compound  symmetry  system  theory  remark  surface energy [J/m2]
Sr4GeTe2  I-42d  (103) surface  r2SCAN+rVV10  may be polar  0.66
(210)-oriented InBF<sub>4</sub> surface  Pnma  -  r²SCAN  -  0.10
Na10LiAl11O22  Cm  (150) surface  r²SCAN  may be polar  1.43
(211)-oriented cubic NbBaO<sub>3</sub> surface  -  -  r2SCAN+rVV10  -  1.75
Hf7Ta9N24  R-3  (40-41) surface  r²SCAN  -  1.30
Sr3Ir8Ge7Si  Amm2  (001) surface  r²SCAN  -  0.50
(110)-oriented Rh<sub>6</sub>Ba<sub>4</sub>O<sub>19</sub> surface  I23  -  r²SCAN  -  0.90
MnPd15S16  C2/m  (22-1) surface  r²SCAN  -  0.91
(112)-oriented AgRuS<sub>2</sub>O<sub>8</sub> surface  C2/m  -  r²SCAN  -  0.50
Mg13Al2O16  C2/m  (001) surface  r²SCAN  -  2.36
orthorhombic ZnSiN2  Pna21  (100) surface  r²SCAN  -  2.14
(11-21)-oriented Au<sub>3</sub>Cu<sub>2</sub>K surface  P6/mmm  -  r2SCAN+rVV10  -  1.05